Within DFT-PBEsol, cubic Ti3VC4 [Pm-3m] is found to have a bulk modulus of 281 GPa.